Computed values

RhPt₂Zn in Cmmm / r²SCAN / interband ε2 (3 eV) 12 / interband ε2 (5 eV) 6.2
YNiZn₂ in Cmcm / r²SCAN / interband ε2 (3 eV) 8.3 / interband ε2 (5 eV) 5.3
Li4LaCu3F12 in Im-3 / r2SCAN+U / interband ε2 (0.5 eV) 0.00 / interband ε2 (0.75 eV) 0.00 / interband ε2 (1 eV) 0.00 / interband ε2 (1.25 eV) 0.00 / interband ε2 (1.5 eV) 0.00 / interband ε2 (2 eV) 0.00
ZrCoNiIn in F4̄3m / r²SCAN / interband ε2 (3 eV) 15 / interband ε2 (5 eV) 11